DFT results

formula; space group; system; method; remark; result
Al3Ni2; P-3m1; potassium impurity atoms dissolved, Δμ_i ≤ 0 and vacancy E_f ≥ 0 as the only bounds on the rich limits, no limits from other compounds; optB86b-vdW on r²SCAN geometries; "the same calculation in r2SCAN missed its lab check; this route is in doubt"; "Ni-rich equilibrium activation enthalpy of diffusion via V_Ni, with its most stable site as the zero of energy 4.83 eV; Q (V_Al mechanism, equilibrium, Ni-rich, from the most stable site) 1.87 eV; Q (V_Ni mechanism, equilibrium, Al-rich, from the most stable site) 0.95 eV; Al-rich equilibrium activation enthalpy of diffusion via V_Al, with its most stable site as the zero of energy 3.14 eV"
trinickel silicide (Ni3Si); Pm-3m; tungsten impurity atoms dissolved, Δμ_i ≤ 0 and vacancy E_f ≥ 0 as the only bounds on the rich limits, no limits from other compounds; RPBE on r²SCAN geometries; "the same calculation in r2SCAN missed its lab check; this route is in doubt"; "Ni-rich equilibrium activation enthalpy of diffusion via V_Ni, with its most stable site as the zero of energy 3.87 eV; Q (V_Ni mechanism, equilibrium, Si-rich, from the most stable site) 1.50 eV"